Simulation summary

low-density a-InGaZnO4 (ρ = 5.24 g/cm³), H atom (of a hydroxyl; nearest O at 0.964 and 2.40 Å; its O has In at 2.11 Å (which has 4 O), In at 2.13 Å (5 O)) at an O vacancy holding two H (charge +2; as one H on metal and a hydroxyl; the missing O was bonded to 2 In and 2 Zn; nearest metals In at 2.0 Å, In at 2.2 Å, Zn at 2.2 Å, Zn at 2.3 Å and Ga at 3.4 Å)
functional: r²SCAN
remark: such values missed their lab check, which had only other elements; a learned potential made the glass
²H NMR quadrupolar coupling parameter C_Q: 0.310 MHz
electric-field-gradient (EFG) asymmetry η: 0.03